Computed values

When Y2NbRh5Zn2 in P4/mbm, tetragonal is calculated with DFT-r2SCAN, the λ_dip (reflectance) is 440 nm and the reflectance at the dip minimum is 45 %. When Cs6AuH3F2 in C2/m, monoclinic is calculated with r2SCAN+rVV10, the energy separation ΔE to the next valence band is 0.16 eV. We ran DFT-r2SCAN on La4Mg3Ir2 in P2/m and found that its reflectance at a wavelength of 450 nm is 48 %, its reflectance at a wavelength of 550 nm is 56 %, its reflectance at a wavelength of 633 nm is 56 % and its reflectance at a wavelength of 650 nm is 56 %. We ran DFT-r2SCAN on Co3Ni4Rh in C2/m, monoclinic and found that its Rh atomic magnetic moment μ(Rh) is 0.78 μ_B. We ran DFT-r2SCAN on SrCrOsO6 in P312 and found that its largest sphere-integrated spin magnetisation is 2.03 μ_B. When PdCuGa4 in I4/mcm, tetragonal is calculated with DFT-r2SCAN, the plasma energy ħω_p is 6.77 eV, the rms band velocity at the Fermi level is 8.57 ×10⁵ m/s, the figure of merit ρ_0λ is 9.67 ×10⁻¹⁶ Ω m², the smallest principal plasma frequency is 6.76 eV, the plasma frequency along the direction where it is highest is 6.80 eV and the ρλ along the most favorable axis is 9.50 ×10⁻¹⁶ Ω m². We ran DFT-r2SCAN on Pt4B in P4/nmm, tetragonal and found that its Pt 5d electron count per atom (filled states) is 8.9, its occupied Pt 5d band centre relative to E_F is -3.64 eV, its B 2p electron count per atom (filled states) is 2.5 and its occupied B 2p band centre relative to E_F is -5.45 eV. When Cu6Ge5 in C2/c, monoclinic is calculated with DFT-r2SCAN, the g(E_F) is 0.33 per eV per atom. We ran DFT-r2SCAN on Sc2ZrZn3 in P-3m1, trigonal and found that its plasma energy ħω_p is 2.79 eV, its rms band velocity at the Fermi level is 2.92 ×10⁵ m/s, its figure of merit ρ_0λ is 20.7 ×10⁻¹⁶ Ω m², its smallest principal plasma frequency is 2.73 eV, its plasma frequency along the direction where it is highest is 2.91 eV and its ρλ along the most favorable axis is 19.4 ×10⁻¹⁶ Ω m². We ran DFT-r2SCAN on FePd5Au2 in I4/mmm, tetragonal and found that its average partial charge on iron by Bader partitioning is 0.90 e, its average partial charge on palladium by Bader partitioning is -0.06 e and its average partial charge on gold by Bader partitioning is -0.30 e. We ran DFT-r2SCAN on SrLaNi2 in Amm2, orthorhombic and found that its interband part of Im ε(ω) at a photon energy of 0.5 eV is 61, its interband part of Im ε(ω) at a photon energy of 0.75 eV is 35, its interband part of Im ε(ω) at a photon energy of 1 eV is 27, its interband part of Im ε(ω) at a photon energy of 1.25 eV is 23, its interband part of Im ε(ω) at a photon energy of 1.5 eV is 20 and its interband part of Im ε(ω) at a photon energy of 2 eV is 17. When CaAu in Cmcm, orthorhombic is calculated with DFT-r2SCAN, the Ca 3d PDOS at E_F (states/eV/Ca atom) is 0.55 and the Au 5d PDOS at E_F (states/eV/Au atom) is 0.046.